Simulation summary

According to r2SCAN meta-GGA, the (010) TaAs2 surface (C2/m) (8.4-Å-thick slab) has a mean distance to the nearest neighbour of 2.555 Å, a distance between the film's outermost nuclei of 7.103 Å and a shortest distance between two atoms of 2.440 Å.
At the MACE-MPA-0 (machine-learned potential) level, a neutral Ca monovacancy (site 2 of 3) in Ca5Y3S8 (R-3m) (supercell size: 32 atoms, reference: pure elements) shows a formation energy of 1.70 eV.
According to DFT (PBEsol), LiFeAl2O6 (C2/m) (remark: not the ground state) has a formation energy of -2.20 eV/atom.
At the TM level, a neutral Ag interstitial in KAgF4 (I4/mcm) (supercell size: 24 atoms, reference: pure elements) (remark: doubtful: it includes the strain energy of another functional's geometry) shows a formation energy of -0.04 eV.
At the AM05 level, CsCl-type MnPd (remark: not the ground state) shows a density of states within about 0.4 eV of the Fermi level of 0.579 states/eV per atom, a spin polarisation near the Fermi level of -47.13 % and a largest spin moment on one atom of 3.910 μB. In the lab, MnPd (P4/mmm) shows an ordered moment of 4.4 μB (for Mn, neutron diffraction).
At the r2SCAN meta-GGA level, the (010) InGaAl2P2Sb2 surface (Cm) (4.1-Å-thick slab) shows an electron affinity of 3.62 eV.
At the r2SCAN meta-GGA level, LaAu2ZnAl (F222) shows a lattice constant a of 6.085 Å, a density of 9.895 g/cm³, a mean distance to the nearest neighbour of 2.740 Å and a mean distance from Al to its 4 nearest neighbours of 2.589 Å.
At the r2SCAN meta-GGA level, the (11-20) LaYPS surface (R3m) (10.1-Å-thick slab) shows a density of states within about 0.2 eV of the Fermi level of 0.384 states/eV per atom.
According to DD-r2SCANH, Sr substituting for Ca in Ca2B2SiO7 (P-421m) (1 in 8) has a calculated widest gap near the Fermi level of 9.450 eV and a calculated gap between filled and empty levels of 9.450 eV.
According to r2SCAN+SOC, Ta2PdS6 (C2/m) has a density of states within about 0.4 eV of the Fermi level of 0.097 states/eV per atom.
According to HSE12s, Zr2RhPt3Si4 (P-4m2) has a density of states within about 0.4 eV of the Fermi level of 0.167 states/eV per atom.
At the HSE06 hybrid DFT level, N substituting for C (site 1 of 2) in Ti4C3Bi (P63/mmc) (16.7% N doping) shows a density of states within about 0.4 eV of the Fermi level of 0.380 states/eV per atom.